DFT-r2SCAN predicts that In₂Ga₂TeS₃ in Fmm2 has a density of 4.777 g/cm³, a mean distance to the nearest neighbour of 2.548 Å, a lattice constant a of 6.232 Å, a lattice constant b of 11.50 Å, a lattice constant c of 11.50 Å and a mean distance from Te to its 2 nearest neighbours of 2.629 Å.